When Ba2RuNbO6 [P4/mmm] is calculated with LDA, the total magnetic moment per atom is 0.05 μB per atom.

We ran LDA on ordered Ga1.5Al0.5O3 [R3] and found that its average volume per atom is 9.4 Å³/atom.

We ran HSE06 on an ultrathin sheet of TaVS2Se2 (at the lattice parameters of TaNbS2Se2) (remark: doubtful: this k-mesh is coarse for a metal) and found that its work function φ is 5.59 eV.

When In3Ga3N4As2 [P3m1] (under uniaxial strain of +2.25% in the [0001] direction) is calculated with PBEsol, the calculated energy gap is 0.00 eV.